DFT results

formula, system, method, remark, result
organosilicate glass (SiCOH) with CH3/Si = 1/3 (Si30C10O55H30 model), "one N2 molecule, one amorphous cell, at the diffusion path's bottleneck, nearest atom 1.83 Å from its center in the gas-free matrix, minimum penetrant–matrix distance N–H 2.46 Å", r2SCAN on r2SCAN+rVV10 geometries, not checked against measurements; the glass is a bond-switching model, "barrier to permeation (highest point of the easiest path through the glass, relative to the free gas) 0.58 eV; barrier to diffusion (highest point of the easiest path through the glass, relative to the lowest site) 0.63 eV"
densified amorphous SiO2, "one Ar atom, at one cell's bottleneck, in a ring of 7 Si and 7 O atoms, centred 1.83 Å from the nearest atom of the undisturbed glass, closest contact Ar to O 2.43 Å", rev-vdW-DF2 on r2SCAN+rVV10 geometries, not checked against measurements; the glass is a bond-switching model, "barrier to permeation (highest point of the easiest path through the glass, relative to the free gas) 3.05 eV; barrier to diffusion (highest point of the easiest path through the glass, relative to the lowest site) 2.66 eV"
amorphous Si4O5N2, "one CH4 molecule, at one cell's bottleneck, in a ring of 9 Si, 2 N and 7 O atoms, centred 1.94 Å from the nearest atom of the undisturbed glass, closest contact H to N 2.05 Å", rev-vdW-DF2 on r2SCAN+rVV10 geometries, not checked against measurements; a learned potential made the glass, "barrier to permeation (highest point of the easiest path through the glass, relative to the free gas) 2.96 eV; barrier to diffusion (highest point of the easiest path through the glass, relative to the lowest site) 2.77 eV"
phosphosilicate glass (PSG) with P:Si = 1:8 (Si32P4O74 model), "one H2O molecule, single-cell bottleneck in a ring containing 7 silicon, 2 phosphorus and 9 oxygen atoms, center-to-nearest-atom distance 2.13 Å in the pristine glass, closest approach 1.72 Å between H and O", r2SCAN+rVV10, not checked against measurements; the glass is a bond-switching model, "barrier to permeation (highest point of the easiest path through the glass, relative to the free gas) -0.03 eV; barrier to diffusion (highest point of the easiest path through the glass, relative to the lowest site) 0.58 eV; zero-point correction to the barrier to permeation 0.10 eV"
fluorine-doped silicate glass (SiOF) with 7 at% F (Si36F8O68 supercell), one H2 molecule, r2SCAN on r2SCAN+rVV10 geometries, not checked against measurements; the glass is a bond-switching model, "barrier to permeation (highest point of the easiest path through the glass, relative to the free gas, median over 5 cells) 0.28 eV; barrier to diffusion (highest point of the easiest path through the glass, relative to the lowest site, median over 5 cells) 0.32 eV"
amorphous Si-O-C network in which 9% of the atoms are C and none are H (model stoichiometry Si42C10O64), "one triplet O2 molecule, diffusion bottleneck in a single cell, Si9O9 ring, centred 2.45 Å from the closest atom of the pristine glass, closest O···O contact 2.53 Å", rev-vdW-DF2 on r2SCAN+rVV10 geometries, not checked against measurements; the glass is a bond-switching model; the search can miss sites where the gas takes an electron or reacts, "barrier to permeation (highest point of the easiest path through the glass, relative to the free gas) 0.25 eV; barrier to diffusion (highest point of the easiest path through the glass, relative to the lowest site) 0.49 eV"
BPSG with an atomic ratio B:P:Si = 3:2:14 (modeled as Si28B6P4O75), "one CH4 molecule, at the bottleneck window of one cell, a ring made up of 4 Si, 1 B, 2 P and 7 O, centered 1.94 Å from the nearest atom of the guest-free glass, shortest contact r(H···O) = 2.14 Å", rev-vdW-DF2 on r2SCAN+rVV10 geometries, not checked against measurements; the glass is a bond-switching model, "barrier to permeation (highest point of the easiest path through the glass, relative to the free gas) 2.12 eV; barrier to diffusion (highest point of the easiest path through the glass, relative to the lowest site) 2.39 eV"
OSG network (SiCOH) of composition Si27C18O45H54 with 1.5 silicon atoms per CH3 group, "one H2O molecule, diffusion bottleneck in a single cell, its center 2 Å from the closest atom of the guest-free glass, closest contact d(H···H) = 2.08 Å", r2SCAN+rVV10, not checked against measurements; the glass is a bond-switching model; a lower path may be missing, "barrier to permeation (highest point of the easiest path through the glass, relative to the free gas) -0.08 eV; barrier to diffusion (highest point of the easiest path through the glass, relative to the lowest site) 0.50 eV; zero-point correction to the barrier to permeation 0.06 eV"
amorphous Si2N2O, one H2O molecule, r2SCAN on r2SCAN+rVV10 geometries, "not checked against measurements; a learned potential made the glass; for the intact gas, which may also react with the glass; in some cells the gas reacts beyond the saddle", "barrier to permeation (highest point of the easiest path through the glass, relative to the free gas, median over 5 cells) 2.96 eV; barrier to diffusion (highest point of the easiest path through the glass, relative to the lowest site, median over 5 cells) 3.38 eV"
hydrogenated a-SiCN containing 39 atom % H (Si36N22C28H54 supercell), "one CH4 molecule, bottleneck of one supercell, Si13C10N3 ring, centered 1.67 Å from the nearest atom of the pristine host, shortest guest–host distance 1.75 Å for H···H", r2SCAN+rVV10, not checked against measurements; the glass is a bond-switching model, "barrier to permeation (highest point of the easiest path through the glass, relative to the free gas) 0.78 eV; barrier to diffusion (highest point of the easiest path through the glass, relative to the lowest site) 1.08 eV; zero-point correction to the barrier to permeation 0.11 eV"
hydrogenated amorphous silicon carbonitride (SiCN:H) with 21% H (modelled as Si46N32C26H28), "one Xe atom, at one cell's bottleneck, in a ring of 6 Si, 3 C and 3 N atoms, centred 1 Å from the nearest atom of the undisturbed glass, closest contact Xe to H 2.07 Å", PBE0-D3(BJ) on r2SCAN+rVV10 geometries, not checked against measurements; the glass is a bond-switching model, "barrier to permeation (highest point of the easiest path through the glass, relative to the free gas) 6.86 eV; barrier to diffusion (highest point of the easiest path through the glass, relative to the lowest site) 6.78 eV"
hydrogenated amorphous silicon nitride (SiN:H) with 20% H (modelled as Si44N62H26), "one NH3 molecule, at one cell's bottleneck, in a ring of 8 Si and 8 N atoms, centred 1.26 Å from the nearest atom of the undisturbed glass, closest contact H to N 1.48 Å", r2SCAN+rVV10, "not checked against measurements; the glass is a bond-switching model; for the intact gas, which may also react with the glass", "barrier to permeation (highest point of the easiest path through the glass, relative to the free gas) 1.74 eV; barrier to diffusion (highest point of the easiest path through the glass, relative to the lowest site) 2.92 eV; zero-point correction to the barrier to permeation 0.14 eV"